- clean Mo(110) surface, surface Mo atom (bonded to 10 Mo, and to Xe of the adsorbate; level with the adsorbate-free surface's top heavy atom) beside reacted XeF2 (split into Xe (on Mo) and 2 × F (on Mo)), adsorbed at an areal density of 0.89/nm²: r2SCAN on r2SCAN+rVV10 geometries (remark: other products may be lower) ground-state QTAIM charge of Mo 0.01 e, Bader charge of Mo with the core hole (hole charge included) -0.41 e